Calculated properties

compound & theory & remark & substitutional Pd energy relative to the most stable Pd site there [eV] & relative energy of the substitutional Pd–vacancy pair on Ru sites, referenced to the most stable Pd state there [eV] \\
\hline
Pd diffusion along the (11-22)[1-100] symmetric tilt grain boundary in hcp Ru & r2SCAN & this method missed its lab check & 0.00 & 2.06 \\